Calculated properties

DFT-PBEsol predicts that rhombohedral Y$_{2}$ScAlO$_{6}$ (11-20) (#148) (slab thickness = 5.5 Å) has an electron affinity χ of 2.40 eV. vdW-DF-C09 gives a sheet of Hf2ZrS2Se4 (C2/m) (1 layer) an electron affinity χ of 5.09 eV. vdW-DF-cx predicts that a two-dimensional crystal of monoclinic CaTlI$_{3}$ (#11) (thickness of 4 layers) has an electron affinity χ of 2.58 eV. HISS+SOC predicts that a two-dimensional crystal of monoclinic Sb$_{2}$SSeI$_{2}$ (#6) (thickness of 3 layers) (remark: doubtful) has an electron affinity χ of 4.64 eV. SCAN gives tetragonal Fr$_{2}$AsOF$_{5}$ (100) (#107) (slab thickness = 12.7 Å) an electron affinity χ of 2.14 eV. DFT-HSE06 predicts that monoclinic LaNiO$_{3}$ (010) (#15) (slab thickness = 5.4 Å) (remark: doubtful) has an electron affinity χ of 5.48 eV. r2SCAN+D3(BJ)-ATM gives Sb-site As (5-fold site) in a sheet of InSb$_{2}$S$_{4}$F (1-in-8 replacement) (remark: doubtful) an electron affinity χ of 4.00 eV. DFT-r2SCAN predicts that orthorhombic BiF$_{3}$ (110) (#63) (slab thickness = 13.7 Å) has an electron affinity χ of 2.47 eV. HSE12 predicts that monoclinic Pb$_{3}$Sn$_{2}$Se$_{2}$Te$_{3}$ (100) (#12) (slab thickness = 12.7 Å) has an electron affinity χ of 3.84 eV. rVV10 gives an isolated sheet of SiSbTe3 (R-3, #148) (4-layer) an electron affinity χ of 4.41 eV. DFT-r2SCAN gives rhombohedral Cd$_{4}$ZnS$_{4}$Te (11-20) (#160) (slab thickness = 4.1 Å) an electron affinity χ of 3.52 eV. DFT-r2SCAN gives orthorhombic Ba$_{2}$SrS$_{3}$ (001) (#71) (slab thickness = 13.2 Å) an electron affinity χ of 1.43 eV.